Simulation summary

Within r2SCAN+rVV10, triclinic C₃₀H₂₈N₂NiS₄ (P1̄, triclinic) is found to have a number of electrons in occupied 2p states per N atom of 2.9, a mean energy of the filled nitrogen 2p states measured from the valence band edge of -6.22 eV, a number of electrons in occupied 1s states per H atom of 0.7, a mean energy of the filled hydrogen 1s states measured from the valence band edge of -6.54 eV, a number of electrons in occupied 3d states per Ni atom of 8.8 and a mean energy of the filled nickel 3d states measured from the valence band edge of -1.01 eV. Within r2SCAN meta-GGA, ScRu2In (P4/mmm) is found to have a ρ × λ (worst axis) of 9.72 ×10⁻¹⁶ Ω m² and a spin polarisation of the current of 7 %. hexagonal Ba₂Mg₆Al₃ (P6̄2m, hexagonal) was studied in r2SCAN meta-GGA, where its Al quadrupolar coupling constant C_Q (absolute value) equals 2.92 MHz and its highest NQR transition frequency for Al equals 0.868 MHz. Within r2SCAN meta-GGA, tetragonal WRhPt₂ (I4̄m2, tetragonal) is found to have a D(E_F) with spin-orbit interaction of 0.68 per eV per atom and a spin-orbit-corrected cohesive energy E_coh of 6.05 eV atom⁻¹.